Simulation summary

- shorted capacitor of polar (Pca21) Hf0.5Zr0.5O2 (001) on Ti-ended TiN(111) and under Mo(110), 8 cation planes thick, ordered alloy, rock-salt TiN and bcc Mo strained to fit the film, abrupt single-domain model, polarization counted from cubic fluorite: r²SCAN+rVV10 (remark: not checked against measurements) lower principal strain of the bottom electrode to fit the film (positive if tensile) 1.2 %, higher principal strain of the bottom electrode to fit the film (positive if tensile) 1.4 %, lower principal strain of the top electrode to fit the film (positive if tensile) 0.7 %, higher principal strain of the top electrode to fit the film (positive if tensile) 2.6 %